First-principles data

Within r²SCAN, BaAg2AlS4 (space group #23) (remark: metallic, and in good metals electrons carry most of the heat) is found to have a bulk-to-shear modulus ratio of 2.39, a vl of 4.24 km s⁻¹, a S-wave velocity VS of 2.20 km s⁻¹, an average sound velocity of 2.46 km s⁻¹, a TD of 258 K and a glass limit of κ_lat of 0.60 W m⁻¹ K⁻¹. Within r²SCAN, BaCa6O(AsO4)4 (space group R-3m) is found to have a bulk-to-shear modulus ratio of 2.34, a vl of 5.99 km s⁻¹, a S-wave velocity VS of 3.13 km s⁻¹, an average sound velocity of 3.50 km s⁻¹, a TD of 432 K and a glass limit of κ_lat of 1.2 W m⁻¹ K⁻¹. Within r²SCAN, Sc2RhPt (space group P4/mmm) (remark: metallic, and in good metals electrons carry most of the heat) is found to have a bulk-to-shear modulus ratio of 3.53, a vl of 4.70 km s⁻¹, a S-wave velocity VS of 2.13 km s⁻¹, an average sound velocity of 2.40 km s⁻¹, a TD of 278 K and a glass limit of κ_lat of 0.75 W m⁻¹ K⁻¹. Within r²SCAN, YNi6Si6 (space group #117) (remark: metallic, and in good metals electrons carry most of the heat) is found to have a bulk-to-shear modulus ratio of 2.09, a vl of 6.96 km s⁻¹, a S-wave velocity VS of 3.76 km s⁻¹, an average sound velocity of 4.20 km s⁻¹, a TD of 538 K and a glass limit of κ_lat of 1.5 W m⁻¹ K⁻¹. BiGaSbO6 (space group #163) was studied in r²SCAN (remark: metallic, and in good metals electrons carry most of the heat), where its bulk-to-shear modulus ratio equals 1.98, its vl equals 5.99 km s⁻¹, its S-wave velocity VS equals 3.29 km s⁻¹, its average sound velocity equals 3.66 km s⁻¹, its TD equals 473 K and its glass limit of κ_lat equals 1.3 W m⁻¹ K⁻¹. Ta2V3Ru (space group #166) was studied in r²SCAN (remark: metallic, and in good metals electrons carry most of the heat), where its bulk-to-shear modulus ratio equals 2.49, its vl equals 5.65 km s⁻¹, its S-wave velocity VS equals 2.89 km s⁻¹, its average sound velocity equals 3.23 km s⁻¹, its TD equals 390 K and its glass limit of κ_lat equals 1.0 W m⁻¹ K⁻¹. Ni3Rh2Pt4 (space group #12) was studied in r²SCAN (remark: metallic, and in good metals electrons carry most of the heat), where its bulk-to-shear modulus ratio equals 2.41, its vl equals 4.83 km s⁻¹, its S-wave velocity VS equals 2.50 km s⁻¹, its average sound velocity equals 2.79 km s⁻¹, its TD equals 348 K and its glass limit of κ_lat equals 0.96 W m⁻¹ K⁻¹. huntite-type YSc3(BO3)4 was studied in r²SCAN, where its bulk-to-shear modulus ratio equals 3.07, its vl equals 8.20 km s⁻¹, its S-wave velocity VS equals 3.91 km s⁻¹, its average sound velocity equals 4.40 km s⁻¹, its TD equals 593 K and its glass limit of κ_lat equals 1.8 W m⁻¹ K⁻¹.